DFT results

## TiWAs4 (Cm, No. 8)
r2SCAN results
colour CIELAB (L*): 76
colour CIELAB (a*): 2
colour CIELAB (b*): 0.00
colour CIELAB (C*): 2

## Y4Rh5In (P4/mmm, No. 123)
r2SCAN results
colour CIELAB (L*): 73
colour CIELAB (a*): 3
colour CIELAB (b*): 14
colour CIELAB (C*): 14

## Ba2Pd4As3P (P-4m2)
r2SCAN results
colour CIELAB (L*): 73
colour CIELAB (a*): 5
colour CIELAB (b*): 30
colour CIELAB (C*): 31

## BaAg3Te3 (P63/m)
r2SCAN+rVV10 results
colour CIELAB (L*): 53
colour CIELAB (a*): -2
colour CIELAB (b*): -13
colour CIELAB (C*): 13